DFT-PBEsol gives Ti4Al2CN (P-3m1) a density of states within about 0.2 eV of the Fermi level of 0.450 states/eV per atom. DFT-PBE predicts that AgCuHg (Imma) has a density of states within about 0.2 eV of the Fermi level of 0.303 states/eV per atom. DFT-PBEsol gives ErNi2B2C (I4/mmm) (remark: doubtful) a density of states within about 0.2 eV of the Fermi level of 1.542 states/eV per atom and a spin polarisation near the Fermi level of -81.78 %. DFT-PBE predicts that an atomically thin sheet of HfTaSe4 has a density of states within about 0.2 eV of the Fermi level of 0.357 states/eV per atom. DFT-PBEsol predicts that BaSrV2O6 (P-6m2) (remark: doubtful) has a density of states within about 0.2 eV of the Fermi level of 0.456 states/eV per atom and a spin polarisation near the Fermi level of 74.15 %. DFT-PBEsol gives α-Sn (Fd-3m) (remark: doubtful) a density of states within about 0.2 eV of the Fermi level of 0.094 states/eV per atom. DFT-PBE predicts that CaIn (Pm-3m) (-1% strain applied along the [111] axis) has a density of states within about 0.2 eV of the Fermi level of 0.497 states/eV per atom, a mean Fermi velocity of 8.763 10⁵ m/s, an energy relative to the unstrained cell of 0.735 meV/atom and a uniaxial stress, positive in tension of -0.800 GPa. DFT (LDA) predicts that ordered NiGe0.25Si0.75 (R3) ((0001)-plane biaxial strain: -2.4%) has a density of states within about 0.2 eV of the Fermi level of 0.386 states/eV per atom. DFT (r2SCAN) gives CaAgGe (P-62m) (+1.5% biaxial strain in the (0001) plane, other dimensions held) a density of states within about 0.2 eV of the Fermi level of 0.528 states/eV per atom, an energy relative to the unstrained cell of 4.009 meV/atom and a mean in-plane stress, positive in tension of 2.017 GPa. DFT (LDA) predicts that WSi2 (Fm-3m) has a density of states within about 0.2 eV of the Fermi level of 0.732 states/eV per atom and an energy relative to the P6222 structure of 837.0 meV/atom. vdW-DF-cx predicts that CaZrPd4Bi2 (R-3m) (at a pressure of 8 GPa) has a density of states within about 0.2 eV of the Fermi level of 0.257 states/eV per atom. r²SCAN+rVV10 predicts that TaMoSSe3 (P3m1) (+1% biaxial strain parallel to (0001), zero out-of-plane strain) has a density of states within about 0.2 eV of the Fermi level of 0.421 states/eV per atom. DFT-PBEsol predicts that ordered FeSe0.5Te0.5 (P-6m2) has a density of states within about 0.2 eV of the Fermi level of 0.988 states/eV per atom, a spin polarisation near the Fermi level of -23.20 % and a largest spin moment on one atom of 1.670 μB. DFT-PBEsol predicts that NbP (P-6m2) has a density of states within about 0.2 eV of the Fermi level of 0.253 states/eV per atom, a mean Fermi velocity of 3.136 10⁵ m/s, a shear modulus (Hill average) of 120.6 GPa, a Young's modulus (Hill average) of 301.2 GPa, an elastic constant C11 of 280.3 GPa and an elastic constant C12 of 120.6 GPa. DFT-PBEsol gives δ-TiN ((001)-plane biaxial strain: +1.5%) a density of states within about 0.2 eV of the Fermi level of 0.420 states/eV per atom, a mean Fermi velocity of 7.069 10⁵ m/s, an energy relative to the unstrained cell of 8.280 meV/atom and a mean in-plane stress, positive in tension of 9.680 GPa. SCAN predicts that PdNiSi2 (Pmn21) ((100)-plane biaxial strain: +1%) has a density of states within about 0.2 eV of the Fermi level of 0.267 states/eV per atom.